Simulation summary

1. TaI2 adsorbed on the Al-terminated Al3Ta(110) surface: rev-vdW-DF2 shortest Ta(adsorbate)–Ta(surface) bond length 2.67 Å, d(Ta_ads–Al_surf), shortest 2.81 Å, internal Ta-I bond length of the adsorbate 2.74 Å